DFT results

one Ru atom on free-standing graphene with a single C vacancy under 2% biaxial tensile strain, at the transition state for passing through; r2SCAN+rVV10 (remark: the spin state depends on the k-mesh); Hirshfeld magnetic moment of Ru 0.88 μB; total magnetic moment 1 μB